Simulation summary

PET-OMAD-S (machine-learned potential) predicts that the (11-20) surface plane of trigonal ordered In0.25Ga0.5Sc0.25N (P3m1) (slab thickness = 6.7 Å) has a surface energy σ of 1.40 J/m2. GGA-PBEsol predicts that tetragonal HfWO4 (P4/mmm) has a unit-cell edge length a of 3.538 angstrom and a c-axis lattice parameter of 4.864 angstrom. GGA-PBEsol predicts that orthorhombic PtPdAlZn (Fmmm) has a mass per unit volume of 11.69 g/cm3, an average nearest-neighbor distance ⟨d_NN⟩ of 2.650 angstrom, a unit-cell edge length a of 5.662 angstrom, a b of 6.977 angstrom, a c-axis lattice parameter of 11.33 angstrom and an average distance between Zn and its 12 nearest neighbours of 2.713 angstrom. MACE-MPA-0 (machine-learned potential) gives triclinic ordered Hf0.5Ti0.5WO4 (P1) a B_0 of 173 GPa. PET-OMAD-S+D3(BJ) (machine-learned potential) predicts that the (100) surface of CsRbSe (P4/nmm) (11.5 Å film) has a surface energy σ of 0.35 J/m2. r²SCAN predicts that the (110) surface plane of cubic aluminium nitride (F-43m) (slab thickness = 15.6 Å) has a surface energy σ of 2.52 J/m2. r²SCAN+D3(BJ) gives an ultrathin sheet of monoclinic MoW2S6 (Cm) (2-layer-thick film) an energy of cleavage of 0.47 J/m2. GGA-PBE gives a neutral Sn vacancy in orthorhombic HfSnO4 (Cmmm) (24-atom supercell at +3% (001) epitaxial strain ({001} in tetragonal indexing), pure-element chemical potentials) (remark: doubtful: it includes the strain energy of another functional's geometry) a formation enthalpy of 10.79 eV.